Calculations on a zirconium dopant on an actinium site in AcScO3 (Imma, orthorhombic) (1 in 8) with DFT-LDA (remark: doubtful: differences from other cells or methods may come from unequal k-meshes, smearings or other settings) yield a largest atomic spin magnetic moment of 0.551 μ_B.